First-principles data

At the PET-OMAD-S+D3(BJ) (machine-learned potential) level, MgZn4SSe4 in I-4m2 shows an enthalpy of formation of -0.76 eV per atom.
According to DFT (r2SCAN), ordered Hg0.75Zn0.25Te in R3m, No. 160 has an enthalpy of formation of -0.27 eV per atom.
At the MACE-MPA-0 (machine-learned potential) level, Ni6InSn5 in R32 shows an enthalpy of formation of -0.21 eV per atom.
According to DFT (PBEsol), SrMg2Sb2O8 in R-3 has an enthalpy of formation of -1.98 eV per atom.
At the DFT (r2SCAN) level, Li2Be2PBi in P4mm shows an enthalpy of formation of -0.31 eV per atom.
At the optB88-vdW level, Mo4CoP in I422 shows an enthalpy of formation of -0.21 eV per atom.
According to PET-OMat-S (machine-learned potential), La4Rh4AgAu in C2/m, No. 12 has an enthalpy of formation of -0.66 eV per atom.
At the TM level, Ti2MoNi in P4/mmm shows an enthalpy of formation of -0.24 eV per atom.
At the DFT (LDA) level, Ti4CoPd in Cmmm, No. 65 (remark: doubtful: it includes the strain energy of another functional's geometry) shows an enthalpy of formation of -0.36 eV per atom.
According to MACE-MPA-0 (machine-learned potential), AgLa2 in P4/mmm, No. 123 has an enthalpy of formation of -0.18 eV per atom.
According to BLYP+D3, Rb2Cs2OBr2 in I4/mmm, No. 139 has an enthalpy of formation of -1.98 eV per atom.
According to RPA@r²SCAN, ZrV3B8 in P6/mmm, No. 191 has an enthalpy of formation of -0.77 eV per atom.
According to vdW-DF2, Mg3Te2Se in Immm, No. 71 has an enthalpy of formation of -0.98 eV per atom.
According to DFT (r2SCAN), TiWSe2Te2 in P3m1 (remark: doubtful: it includes the strain energy of another functional's geometry) has an enthalpy of formation of -0.62 eV per atom.
At the DFT (r2SCAN) level, V5Ir in Cmmm, No. 65 shows an enthalpy of formation of -0.36 eV per atom.
At the DFT (r2SCAN) level, Hf2Ta3N4 in P-3m1, No. 164 shows an enthalpy of formation of -1.35 eV per atom.
At the SevenNet-l3i5 (machine-learned potential) level, Ca2Ir3As in R-3m shows an enthalpy of formation of -0.45 eV per atom.
According to RPA@r²SCAN, NbPd in P4/mmm, No. 123 has an enthalpy of formation of -0.34 eV per atom.
According to OFR2, Ga2Si2O7 in Fd-3m has an enthalpy of formation of -2.21 eV per atom.
At the DFT (r2SCAN) level, Co3In2B2 in Cmmm, No. 65 shows an enthalpy of formation of 0.05 eV per atom.
At the DFT (PBEsol) level, Li4SrP2 in R-3m shows an enthalpy of formation of -0.85 eV per atom.
According to DFT (PBEsol), Mg3Hf4Zr2N3 in P-1, No. 2 has an enthalpy of formation of -0.94 eV per atom.
According to BEEF-vdW, Hf3SiC in Pm-3m has an enthalpy of formation of -0.37 eV per atom.
At the WC level, zircon-type scandium vanadate shows an enthalpy of formation of -3.13 eV per atom.